Task: estimate the r²SCAN + one-dimensional multiphonon theory with HSE06 coupling result for interstitial F next to interstitial H in monoclinic HfO2 in P21/c (net spin 1 μB at charge -1 and 0 μB at charge -2, in a metastable form at charge -1) (remark: one charge is never the lowest (negative U); the pair isn't bound at some charges; the host also self-traps holes; from an extrapolated curve; other routes probably dominate; near or past the s-wave limit, so it only shows fast capture; depends on where the coupling is taken; such values missed their lab check badly, and real capture can be far faster).
Answer: direct multiphonon hole capture cross-section at 300 K, charge state -2 5.6e-14 cm²

Task: estimate the ωB97M(2)//PBE0-D3(BJ) result for the gas-phase reaction Hf(NMe2)4(SMe2) → Hf(NMe2)4 + Me2S (remark: not checked against measurements).
Answer: bond dissociation enthalpy (BDE) at 298 K 41.8 kJ/mol